Simulation summary

Formula & Symmetry & Functional & Remark & TiMoN₂–TiCrN₂ mixing energy (P6̄ endmembers as reference) [meV per atom] \\
\hline
Ti3CrMo2N6 & P-6 & AM05 & doubtful: it includes the strain energy of another functional's geometry & 7.786 \\